Crystal, Symmetry, Case, Theory, Result
Cu4La3O2P4, "I4/mmm, tetragonal", "(101) facet, outermost layer a half layer of La, subsurface Cu", DFT (r2SCAN), surface energy σ 1.10 J m⁻²
Ca2Mg(PO4)2·2H2O, P-1, "interstitial O, in the growth that favours it most", r2SCAN with HSE06 band edges, formation energy with the Fermi level at midgap 2.34 eV
Al2FeMn, "I4/mmm, tetragonal", "(112) facet, outermost layer Al2FeMn, subsurface Al2FeMn", DFT (r2SCAN), surface energy σ 1.64 J m⁻²
Cu6S8Se4Sn3Zn3, "Cm, monoclinic", "Sn-site Al (Al(Sn)), site 2a at 0.33 0 0.17", hybrid DFT (HSE06), (0/-) charge transition level above the VBM 0.05 eV; (0/-) charge transition level below the CBM 0.88 eV
Na2Li(NH2)3, P42/m, "interstitial H, in equilibrium with the phases into which the crystal would decompose", r2SCAN with HSE06 band edges, formation energy with the Fermi level at midgap -0.13 eV
Mg6S5Se, "C2/m, monoclinic", S-on-Se antisite defect (S(Se)), r2SCAN with HSE06 band edges, (+/0) charge transition level above the VBM 0.10 eV; (+/0) charge transition level below the CBM 3.44 eV
BeN4Si2Zn, "I-4, tetragonal", -, r2SCAN with HSE06 band edges, p-type doping limit above the VBM 2.02 eV; n-type pinning energy below the conduction band minimum 0.55 eV
Bi2O6Sr, "P-31m, trigonal", "(0001) facet, outermost layer a half layer of Sr, subsurface 3 O", DFT (r2SCAN), "shift of the outer Sr atoms toward the vacuum, relative to the slab midplane -0.52 Å"